Calculated properties

## ordered In<sub>0.75</sub>Ga<sub>0.25</sub>Sb [P-43m, #215]
PET-OMat-S (machine-learned potential) results
V/N: 34.9 Å^3/atom